Calculations on W at the Bi position in Ba₅Bi₂O₁₀ [#9] (4a position, fractional coordinates 0.02, 0.35, 0.7, equilibrated with the crystal's decomposition phases) with r2SCAN with HSE06 band edges yield a formation energy in the +1 charge state with the Fermi level at the valence band maximum of -0.78 eV. With DFT-r2SCAN, we obtain for filled skutterudite CeFe4P12 [Im-3] (at 300 K) a % of heat-carrying phonon scattering from 4ph processes of 3 and a Wigner coherence term as a percentage of total κ_L of 2. Calculations on LaMgCo [Cmcm] with r2SCAN with spin–orbit coupling yield a MAE per unit volume of 0.25 MJ/m³ and an anisotropy energy E_ani of 0.12 meV per magnetic atom. Calculations on HfCo₂RuB [#123] with r2SCAN with spin–orbit coupling yield a MAE per unit volume of 0.075 MJ/m³ and an anisotropy energy E_ani of 0.014 meV per magnetic atom. Calculations on Al at the Hf position in Ba₂HfO₄ [#139] (in the growth environment that most promotes this defect) with r2SCAN with HSE06 band edges (remark: further charges may be stable) yield a formation energy in the 0 charge state with the Fermi level at the valence band maximum of 1.41 eV and a formation energy in the -1 charge state with the Fermi level at the valence band maximum of 2.46 eV. Calculations on Hf₃Co₂ [#12] with r2SCAN with spin–orbit coupling yield a MAE per unit volume of 0.45 MJ/m³ and an anisotropy energy E_ani of 0.12 meV per magnetic atom. With r2SCAN+rVV10 with HSE06 band edges, we obtain for Gd at the Hf position in HfS₂ [#166] (in the growth environment that most promotes this defect) a formation energy in the 0 charge state with the Fermi level at the valence band maximum of 2.06 eV and a formation energy in the -1 charge state with the Fermi level at the valence band maximum of 2.09 eV. Calculations on Nb₂CoIr₉ [#123] with r2SCAN with spin–orbit coupling yield a Nb orbital moment for magnetization along the a axis of 0.008 μB.